DFT results

Calculations on an added fluorine atom in amorphous Ta<sub>50</sub>Si<sub>20</sub>N<sub>30</sub> (in one cell, at the highest saddle of the easiest endless path, with nearby atoms Ta 2.02, Ta 2.27, N 2.36 Å away) with r²SCAN (remark: a learned potential made the glass) yield a QTAIM charge on F of -0.81 e, an estimated partial volume per F atom of 11.6 Å3 and a largest displacement of any host atom (here N) of 1.33 Å.
With HSE06 on r2SCAN geometries, we obtain for an In atom (bonded to 6 O; 3.84 Å from the defect) at an O vacancy holding one H (charge +1; as H on metal; the missing O was bonded to 2 In and 2 Zn; nearest metals Zn at 1.9 Å, In at 2.2 Å, In at 2.3 Å, Zn at 2.7 Å and In at 3.8 Å) in amorphous ternary oxide containing indium and zinc in a mole ratio of 5 to 1 (remark: such values missed their lab check, which had only other elements; a learned potential made the glass) a ¹¹⁵In quadrupole coupling C_Q (eQV_zz/h) of -123 MHz.
With r²SCAN, we obtain for the 13 O atoms (those within 4 Å of the defect) at an O vacancy (charge 0; the missing O was bonded to 2 In, 1 Ga and 1 Zn; nearest metals Zn at 1.7 Å, In at 2.1 Å, In at 2.1 Å, Ga at 2.5 Å and In at 3.3 Å) in amorphous In-Ga-Zn oxide (In:Ga:Zn = 1:2:1) (remark: not checked against measurements; a learned potential made the glass) an initial-state ⟨E<sub>B</sub>(defect) − E<sub>B</sub>(no defect)⟩ for the O 1s level of the same atoms of 0.00 eV.
With r2SCAN molecular dynamics, we obtain for one impact of a neutral 50 eV Ne atom on fluorinated monoclinic HfO2(-111), with 18.3 F per nm² (incident along the normal, on a line that passes 1.14 Å from F 1.0 Å above the top and 1.30 Å from Hf 0.5 Å below the top, slab at 0 K) (remark: one trajectory, not a mean) a maximum depth d<sub>max</sub> of Ne below the topmost host atom (negative above it) of 2.74 Å, a closest-approach distance r<sub>min</sub> of the projectile to any fluorine atom of 1.38 Å, a closest-approach distance r<sub>min</sub> of the projectile to any hafnium atom of 1.74 Å, a closest-approach distance r<sub>min</sub> of the projectile to any oxygen atom of 1.29 Å, a maximum E<sub>recoil</sub> over all O atoms of the slab of 18.34 eV and a maximum E<sub>recoil</sub> over all Hf atoms of the slab of 1.14 eV.
Calculations on the gas-phase DEA channel W(CO)<sub>4</sub>(thf) + e⁻ → W(CO)<sub>4</sub>⁻ + THF (thf: tetrahydrofuran) with B2GP-PLYP-D3(BJ)//ωB97X-D3(BJ) (remark: not checked against measurements) yield a 0 K thermochemical threshold energy of -0.25 eV.
With r2SCAN+rVV10//rev-vdW-DF2, we obtain for the reaction SiH3Cl* → SiH3* + Cl* on Si-terminated CoSi2(111) precovered with 5.4 Co per nm² (1.12 nm² cell) (remark: the same calculation in rev-vdW-DF2 missed its lab check on clean surfaces' barriers; may include the slab's own magnetism; an adsorbed state may be short-lived; it may split as it lands; the barrier may be too low, as DFT didn't follow the whole path) an activation barrier relative to the adsorbed reactant of 0.43 eV.
With DD-PBE0 on HSE06 geometries, we obtain for Y on Zr's site next to Y on Zr's site in monoclinic ZrO2 in P21/c (charge -1, spin 1/2, about C1 symmetry, nucleus: O with 3 Zr at 2.06 to 2.17 Å, 2.69 Å from the atom with the most spin) (remark: this charge is never the stable one) an isotropic ¹⁷O hyperfine constant A<sub>iso</sub> of -13.3 MHz, an electron–nuclear dipolar coupling constant T for ¹⁷O (A∥ = A<sub>iso</sub> + 2T) of -13.9 MHz, a quadrupolar coupling constant χ of oxygen-17 of -1.63 MHz and a net unpaired spin inside the atomic Voronoi polyhedron of 0.082 electrons.
With ωB97M-V//r2SCAN+rVV10, we obtain for the ligand transfer F* + SiBr4 → Br* + SiFBr3, which hands Br to a top Sc atom (originally bonded to 5 F) on fivefold site on the (100) surface of ScF<sub>3</sub> (in-plane supercell area: 1.62 nm2) (remark: not checked against measurements) an E<sub>ads</sub> before reaction (negative = bound) of -0.76 eV, an overall reaction energy, separated reactants to separated products of -0.62 eV, an energy of reaction from the isolated reactants to the adsorbed products, without desorption of -1.02 eV and an E<sub>des</sub> of the gaseous product of 0.40 eV.
With r2SCAN+rVV10//rev-vdW-DF2, we obtain for the reaction Ti(N(CH<sub>3</sub>)<sub>2</sub>)2(NH<sub>3</sub>)Cl<sub>2</sub>* → Ti(N(CH<sub>3</sub>)<sub>2</sub>)2(NH<sub>2</sub>)Cl<sub>2</sub>* + H* on N/Ti-terminated TiN(100) (remark: this method puts whole depositions too far uphill) a reaction energy with each species adsorbed separately of 0.23 eV.
With r²SCAN, we obtain for a Ga atom (bonded to 4 O; 2.73 Å from the defect) at an O vacancy (charge +2; the missing O was bonded to 3 Ga; nearest metals Ga at 2.7 Å, Ga at 2.7 Å, Ga at 3.3 Å, Zn at 3.3 Å and Ga at 3.3 Å) in amorphous Ga-Zn oxide (Ga:Zn = 2:1) (remark: such values missed their lab check; a learned potential made the glass) a quadrupole interaction constant C_Q of the ⁷¹Ga nucleus of 31.4 MHz and an asymmetry parameter of the nuclear quadrupole interaction of 0.65.
With r²SCAN, we obtain for the point defect Cr<sub>Ti</sub> in tetragonal strontium titanium oxide (net magnetization 1 μB (q = +1), 2 μB (q = 0)) (remark: depends on the cell's size; may include a distortion of the host itself; this method missed its lab check) a (0/+1) CTL above the VBM of 0.70 eV and a donor ionization energy (0/+1) of 1.60 eV.
Calculations on the point defect Fe<sub>Al</sub> in aluminum nitride (charge -1, spin 2, about Cs symmetry, nucleus: Al with 4 N at 1.84 to 1.91 Å, 3.09 Å from the atom with the most spin) with HSE (remark: the isotropic part lacks core polarization) yield an isotropic ²⁷Al HFCC of 2.03 MHz and a ²⁷Al anisotropic hyperfine constant b (A∥ = a + 2b) of 0.63 MHz.
With rev-vdW-DF2, we obtain for the reaction SiH4* → SiH3* + H* on Si-terminated MnP-type RhSi(011) (axes b < a < c) precovered with 4.4 CH2CHCH2 per nm² (1.58 nm² cell) (remark: the saddle has no imaginary mode on a rigid slab; the saddle is mainly another motion than the bond's breaking) a Si-H separation at the saddle point for the dissociating bond of 1.58 Å, a Q<sub>ads</sub>^TS (Bader, net) of 0.02 e and a ΔE<sub>ZPE</sub>‡ for the forward reaction of 0.02 eV.
With HISS, we obtain for the point defect Au<sub>In</sub> in c-indium sesquioxide (on In bonded to 6 O at 2.18 Å on average, magnetization 1 μB per cell at charge +1 and 0 μB per cell at charge 0, not the lowest-energy form at charge 0) (remark: one charge is never the lowest (negative U); the host also self-traps holes; such values missed their lab check) a vertical luminescence energy for valence-band hole capture, initial defect charge 0 of 0.64 eV and a vertical hole photoionization energy of the defect in charge state +1 of 3.26 eV.
With rev-vdW-DF2, we obtain for an ordered monolayer of the thiol C8H18S (R-SH → RS* + ½ H2, R = octyl) on bare Ni(111) (5.5 molecules per nm², 2 per cell) (remark: not checked against measurements) a per-molecule reaction energy ΔE<sub>r</sub> (from the uncoated surface and gaseous reactant, ΔE<sub>r</sub> < 0 favorable) of -2.28 eV, a SAM formation energy per area vs the unfunctionalized surface and gas-phase precursor (favorable when negative) of -12.5 eV/nm² and a work function Φ of the uncoated substrate of 5.38 eV.
With rev-vdW-DF2, we obtain for Co_5/β-Si<sub>3</sub>N<sub>4</sub>(10-10), NH<sub>2</sub> density 4.5 nm⁻², NH density 4.5 nm⁻² (lowest-lying isomer found, unreacted with the support) (remark: the same calculation in r2SCAN+rVV10 missed its lab check; may include a change of the surface itself; rests on an intact structure that is metastable against reacting with the surface) an average adatom–adatom binding energy per atom of the cluster, isolated-adatom reference (positive = attractive) of 1.92 eV.
With r2SCAN with semicore states, we obtain for an In atom (bonded to 6 O at 2.10 to 2.25 Å) in amorphous ternary oxide containing indium and gallium in a mole ratio of 3 to 1 (melt-quench model no. 5, without defects) (remark: such values missed their lab check, which had only other elements; a learned potential made the glass) a ¹¹⁵In quadrupole coupling C_Q (eQV_zz/h) of 129 MHz.
With HSE06 ΔSCF on r2SCAN+rVV10 geometries, we obtain for a surface Si atom (bonded to 3 C, and to C and Zn of the adsorbate; level with the adsorbate-free surface's top heavy atom) beside reacted ZnEt2 (split into C2H5Zn (on C and Si) and C2H5 (on Si)) on clean hexagonal 4H-SiC(11-20) (coverage 0.93 × 10¹⁴ cm⁻²) (remark: its lab check passed, but had no case like this; other products may be lower) an E<sub>B</sub>(Si 2p3/2) (adsorbate-free surface E<sub>vac</sub> = 0, calibrated to one experimental line) of 105.33 eV and a Si 2p3/2 BE shift from the substrate signal of -0.23 eV.
Calculations on the reaction HCHO* → HCO* + H* on Ru(0001) precovered with 1.3 hfac per nm² (1.59 nm² cell, hfac: hexafluoroacetylacetonate) with rev-vdW-DF2 yield a C-H separation at the saddle point for the dissociating bond of 1.52 Å, an imaginary frequency of the transition state (magnitude, rigid slab) of 673 1/cm, a Q<sub>ads</sub>^TS (Bader, net) of -0.53 e and a ΔE<sub>ZPE</sub>‡ for the forward reaction of -0.15 eV.
With r²SCAN, we obtain for the Ru-F pair (Ru on Mo's site and F off-centre on a vacant Mo site) in molybdenum in Im-3m (separated by 3.45 Å, their lattice sites by 2.73 Å, no host atom adjacent to both, 5 Mo around F, 108-site supercell) a nearest F–Mo separation of 2.18 Å and a displacement of F from the ideal lattice site of 1.05 Å.
Calculations on the aqueous cleavage of the Si-O bond of Si(OH)3-OB(OH)2 (a cluster model of borosilicate glass) by two HF (3 further explicit waters, etchant at 1 mol/L, its parts already together, associative path) with PBE0-D3(BJ)/SMD//B3LYP-D4 (remark: this method missed its lab check) yield a ΔG‡(25 °C, largest rise from reactants or any earlier minimum) of 55.8 kJ mol⁻¹ and a decadic logarithm of the Eyring–Polanyi rate per bond in s⁻¹ at 25 °C with the pre-formed etchant complex at 1 mol dm⁻³ of 3.0.
With rev-vdW-DF2, we obtain for atomic Co adsorbed on Al/Co-terminated CoAl(110) precovered with 2.2 I per nm² (periodic surface cell of 0.91 square nanometres) (remark: this method missed its lab check on clean surfaces) a ΔE<sub>f</sub> (reference: Co(s)) of 1.02 eV.
With r2SCAN+rVV10 with HSE06 band edges, we obtain for the point defect I<sub>Se</sub> in cristobalite-like germanium diselenide in I-42d (remark: such peaks were too low in GaN; this method missed its lab check on levels) a peak photon energy emitted if hole capture by the -1 charge state is radiative of 0.92 eV.
With optB86b-vdW on r2SCAN geometries, we obtain for interstitial Rh in W2C in P-31m (remark: not checked against measurements) a heat of solution of Rh from bulk rhodium of 3.83 eV.
With ωB97X-D3(BJ), we obtain for the gas-phase protolysis Cu(acac)2 + (CH3)2NNH2 → Cu(CH3N(CH3)NH)(acac) + Hacac (Hacac: acetylacetone (enol), acac: acetylacetonate) a ΔS of reaction at 1 bar and 298 K of 43.1 J/(mol K) and a ZPE contribution to the enthalpy of reaction of -4.3 kJ mol⁻¹.
Calculations on an O atom (bonded to 4 In; 3.43 Å from the defect) at an O vacancy (charge +2; the missing O was bonded to 3 In; nearest metals In at 1.8 Å, In at 2.4 Å, In at 2.5 Å, In at 3.2 Å and In at 3.3 Å) in amorphous In-Ga-Zn oxide (In:Ga:Zn = 10:1:1) with LAK on r2SCAN geometries (remark: such values missed their lab check; a learned potential made the glass) yield a C_Q(¹⁷O) of -1.91 MHz.
With DD-RSH-CAM, we obtain for Pt on Be's site in wurtzite BeO in P63mc (remark: a further charge may be stable; the carriers may be the host's own; a charge may not be stable) a max. stable charge state q of 3 e.
Calculations on an O atom (neighbours In at 2.07 Å (which has 5 O), In at 2.13 Å (6 O), In at 2.14 Å (6 O), In at 2.30 Å (6 O)) in non-crystalline In–Ga–Zn oxide with [In]:[Ga]:[Zn] = 2:3:1 (non-defective cell, melt-quench realization 4, spectrum broadened by 1 eV, photon energies calibrated using the experimental ZnO peak) with LAK with a full core hole on r2SCAN geometries (remark: such values missed their lab check; a learned potential made the glass) yield an O K-edge absorption onset at a cross section of 0.25 Mb of 531.86 eV, a spectral centroid E<sub>c</sub> of the oxygen K-edge absorption in the range 528 to 548 eV of 538.46 eV, an oxygen K-edge absorption peak energy (1st of 4 peaks) of 533.4 eV, a position of the 2nd of 4 oxygen K-edge absorption peaks of 538.5 eV, an O K-edge absorption peak energy (3rd of 4 peaks) of 540.3 eV and an O K-edge NEXAFS peak position (4th of 4) of 543.2 eV.
With HSE06-D3(BJ)//r2SCAN+rVV10, we obtain for the etch step (*Ge)2(*GeH)Ge(OCH3) + H2O(g) → (*Ge)2Ge(OCH3)(OH) + *GeH2 (H2O breaking the Ge-Ge dimer bond) on H-terminated Ge(100)-(2×1) (one H per dimer atom) (lateral cell size: 1.28 nm²) (remark: not checked against measurements) an adsorption energy E<sub>ads</sub> before reaction (negative = exothermic) of -0.38 eV and a ΔE<sub>rxn</sub> from isolated reactants to product of -0.07 eV.
Calculations on a polar Pca2_1 ZrO<sub>2</sub>(001) slab between the N faces of two ZrN(111) electrodes shorted together (8 cation planes thick, rock-salt ZrN strained to fit the film, single domain, polarization counted from cubic fluorite) with r2SCAN+rVV10 (remark: the same calculation in HSE06 missed its lab check; the electrode is strained by up to 6.2%; an electrode reconstructed; an interface reacted) yield an n-type Schottky barrier with polarisation pointing away from the interface of 2.08 eV, an n-type Schottky barrier with polarisation pointing towards the interface of 1.40 eV, a hole barrier height for polarization directed away from the interface of 2.39 eV and a hole Schottky barrier height with polarization pointing toward the interface of 3.07 eV.
Calculations on C_i near SiO<sub>2</sub>/4H-SiC on the polar (0001) and (0001̄) faces (model 3) (0.9 Å into the amorphous SiO2 from interface 1, the Si face, (0001), of 4H-SiC against SiO2, bonded to 1 C + 1 H at charge +2, bonded to 1 C + 1 H + 1 Si at charge -2) with HISS (remark: one site in one model; the defect moves or rebonds away from this site; the same calculation in HSE06 missed its lab check) yield an effective correlation energy U_eff at charge state +1 of 0.72 eV, an effective correlation energy U_eff at charge state 0 of 2.59 eV and an effective correlation energy U_eff at charge state -1 of 0.51 eV.
With GGA-PBEsol, we obtain for lanthanum-doped ZrO<sub>2</sub>, antipolar orthorhombic phase (Pbca), 6.25% of cation sites doped, 1.56% of oxygen sites vacant as compensation (polar-phase (111) in-plane lattice, ε<sub>∥</sub> = +3%, this phase in its lowest-energy epitaxial orientation, single quasirandom Zr<sub>30</sub>La<sub>2</sub>O<sub>63</sub> supercell) (remark: not checked against measurements) a shortest pseudocubic lattice parameter of 5.147 Å, a middle pseudocubic lattice parameter of 5.152 Å and a largest pseudocubic lattice parameter of 5.325 Å.